Simulation summary

At the r2SCAN level, Cs₂MoBr₅I (space group No. 107) (-2.25% biaxial strain in the (001) plane, other dimensions held) shows a net spin moment of 0.22 μ_B/atom.